## bond cleavage in adsorbed SiClF<sub>2</sub> yielding SiClF* + F* on the Mo/Si termination of tetragonal MoSi<sub>2</sub>(110)
RPBE//rev-vdW-DF2 results
forward activation barrier from the adsorbed reactant: 0.77 eV

## SiH<sub>3</sub>F* -> SiH<sub>3</sub>* + F* on IrSi(011) with Si termination, in the b < a < c setting
r2SCAN+rVV10//rev-vdW-DF2 results
remark: the same calculation in rev-vdW-DF2 missed its lab check; it probably has a faster way to split
forward activation barrier from the adsorbed reactant: 0.36 eV
transition-state energy referenced to the vapour-phase reactant: -0.01 eV

## decomposition SiCH3* ⟶ CH3* + Si* over Si-terminated CoSi2(111)
RPBE//rev-vdW-DF2 results
forward activation barrier from the adsorbed reactant: 1.77 eV

## decomposition of surface-bound CH<sub>2</sub>CCH<sub>2</sub> to surface-bound CH<sub>2</sub>CCH and hydrogen adatom on Ir(211)
optB88-vdW//rev-vdW-DF2 results
remark: the same calculation in rev-vdW-DF2 missed its lab check
forward activation barrier from the adsorbed reactant: 0.70 eV
transition-state energy referenced to the vapour-phase reactant: -2.19 eV

## the reaction Mo((CH3)3CN)(N(CH3)2)* → Mo((CH3)3CN)* + N(CH3)2* on Mo(321)
RPBE//rev-vdW-DF2 results
remark: a ligand is bound by another atom than usual
forward activation barrier from the adsorbed reactant: 0.92 eV

## WOCl<sub>4</sub>* → WCl<sub>4</sub>* + O* on the Si-terminated tetragonal WSi<sub>2</sub>(112) surface
optB88-vdW//rev-vdW-DF2 results
remark: the same calculation in rev-vdW-DF2 missed its lab check; the surface itself rearranges; a lower path, on which other bonds change too, may exist; a reactant or product has no intact minimum
forward activation barrier from the adsorbed reactant: 1.13 eV
transition-state energy referenced to the vapour-phase reactant: -1.28 eV

## breakdown of CF<sub>2</sub>C(O)CC(CF)O already adsorbed on copper (111) into CF<sub>2</sub>C(O)CCO* and CF*
r2SCAN+rVV10//rev-vdW-DF2 results
remark: the same calculation in rev-vdW-DF2 missed its lab check
forward activation barrier from the adsorbed reactant: 0.83 eV

## the reaction Ru(PhEt)(chd)* → Ru(cyclo[C(CH2CH2)CHCHCHCHCH])(chd)* + H* on Ru(10-15), PhEt: ethylbenzene, chd: 1,3-cyclohexadiene
r2SCAN+rVV10//rev-vdW-DF2 results
remark: the same calculation in rev-vdW-DF2 missed its lab check; a bond is so stretched that an adsorbate may be little more than its pieces
forward activation barrier from the adsorbed reactant: 0.50 eV

## the reaction CH2C(C)N* → CH2CC* + N* on Al-terminated Al3Ta(110)
optB88-vdW//rev-vdW-DF2 results
remark: the same calculation in rev-vdW-DF2 missed its lab check
forward activation barrier from the adsorbed reactant: 1.30 eV

## the reaction Mo(NH2)(HI)I* → Mo(NH2)I* + HI* on Mo/N-terminated β-Mo2N(001)
optB88-vdW//rev-vdW-DF2 results
remark: the same calculation in rev-vdW-DF2 missed its lab check
forward activation barrier from the adsorbed reactant: 0.37 eV

## reaction Rh(acac)(CO)2* → Rh(acac)(CO)* + CO* on Rh(111) precovered with 5.1 O per nm², 1.57 nm² cell, acac: acetylacetonate
rev-vdW-DF2 results
remark: this method missed its lab check on clean surfaces' barriers
forward activation barrier from the adsorbed reactant: 0.48 eV
transition-state energy referenced to the vapour-phase reactant: -2.07 eV
transition-state destabilisation relative to the clean surface, both energies referenced to the gas (positive = less stable): 0.97 eV

## AlHF<sub>2</sub>* dissociation to AlF<sub>2</sub>* + H* on the IrAl(110) surface exposing both Al and Ir
RPBE//rev-vdW-DF2 results
remark: a bond is so stretched that an adsorbate may be little more than its pieces
forward activation barrier from the adsorbed reactant: 0.19 eV

## decomposition CH<sub>3</sub>N(CH<sub>2</sub>)CHCHN(CH<sub>3</sub>)CH<sub>3</sub>* → CH<sub>3</sub>N(CH<sub>2</sub>)CHCHN(CH<sub>2</sub>)CH<sub>3</sub>* + H* over Ni-terminated δ-Ni<sub>2</sub>Si(100), indexed with b < a < c
rev-vdW-DF2 results
remark: this method missed its lab check
forward activation barrier from the adsorbed reactant: 0.60 eV

## Ti(C<sub>6</sub>H<sub>6</sub>)(NH<sub>3</sub>)* dissociation to Ti(C<sub>6</sub>H<sub>6</sub>)(NH<sub>2</sub>)* + H* on the TiN(100) surface exposing both N and Ti
r2SCAN+rVV10//rev-vdW-DF2 results
remark: the same calculation in rev-vdW-DF2 missed its lab check
forward activation barrier from the adsorbed reactant: 0.38 eV

## SiCl<sub>2</sub>F<sub>2</sub>* -> SiCl<sub>2</sub>F* + F* on RhSi(011) with the MnP structure, Si-terminated, in the b < a < c setting
r2SCAN+rVV10//rev-vdW-DF2 results
remark: the same calculation in rev-vdW-DF2 missed its lab check; further bonds break past the saddle
forward activation barrier from the adsorbed reactant: 0.85 eV
transition-state energy referenced to the vapour-phase reactant: 0.40 eV

## loss of one H atom from adsorbed AlH<sub>3</sub>F to the surface, forming AlH<sub>2</sub>F* and H*, on Al-terminated RuAl(100)
optB88-vdW//rev-vdW-DF2 results
remark: the same calculation in rev-vdW-DF2 missed its lab check
forward activation barrier from the adsorbed reactant: 0.93 eV